Computed values

Calculations on Zn5Al7 (space group Pmm2) with r²SCAN yield a mean formation energy of a set of vacancies of 0.46 eV.
With r²SCAN, we obtain for the (001) surface of Ba2InOsO6 (space group Fm-3m) (on: cation) (remark: with the H2O split) an adsorption energy of H₂O at a cation site of -1.87 eV and an adsorption energy difference (CO minus H₂O) at a metal or metalloid cation site of 1.50 eV.
With the study of a defect (r²SCAN, against HSE06's band edges), we obtain for Cl on S's site in vysotskite (PdS) (space group P42/m) a defect formation energy at mid-gap under the most favorable growth conditions of 0.07 eV.
With r²SCAN+rVV10, we obtain for InSn2Br5 (space group I4/mcm) a bulk elastic modulus of 18 GPa.
Calculations on a Sr₃In₂O₆(101) slab (space group No. 139) with r²SCAN (remark: the crystal distorts in a learned potential) yield a χ (semilocal DFT) of 2.99 eV and an ionisation energy I at the semilocal level of 4.47 eV.
When Cu2ZnSiTe4 (stannite, I-42m) is measured, the density is 5.77 g/cm³ (300 K, X-ray). Calculations on Cu₂ZnSiTe₄ (space group No. 82) with r²SCAN+rVV10 yield a density of 5.78 g/cm^3, a decomposition energy ΔE_d (compound minus competing phases) of 8 meV/atom and an E_coh of 3.29 eV per atom.
Calculations on La2Ga2Ge (space group Cmcm) with r²SCAN (remark: the magnetic order is undecided) yield a maximum local magnetic moment of 0.17 μ_B, a μ_0M_s of 0.00 T, an absolute spin polarisation at the Fermi level of 0.00 % and a magnetic energy difference ΔE = E_other − E_FM (lowest-energy other order) of -2 meV per magnetic atom.
With r²SCAN, we obtain for Sc₆FeTe₂ (space group No. 189) a shear elastic modulus of 42 GPa and a Young's modulus of 106 GPa.
Calculations on a He interstitial (Heᵢ) in ordered Mg₀.₅Hg₀.₅Se₀.₅S₀.₅ (space group No. 160) with r²SCAN+rVV10 yield an interstitial helium binding energy of -0.44 eV, a relaxation volume of one He interstitial of 4.0 Å3 and a change in total cell magnetisation on addition of one helium atom of 0.00 μ_B.
Calculations on a CuAl₃P₂Se₂(001) slab (space group No. 115) with r²SCAN+rVV10 yield a χ (semilocal DFT) of 3.70 eV and an ionisation energy I at the semilocal level of 4.85 eV.
Calculations on ordered In₀.₂₅Ga₀.₇₅N (space group No. 8) with HSE yield a cell volume per atom of 12 Å3/atom.
Calculations on ScVSi (space group P4/nmm) with r²SCAN (remark: the magnetic order is undecided) yield a maximum local magnetic moment of 0.22 μ_B, a μ_0M_s of 0.14 T, an absolute spin polarisation at the Fermi level of 27 % and a magnetic energy difference ΔE = E_other − E_FM (lowest-energy other order) of 3 meV per magnetic atom.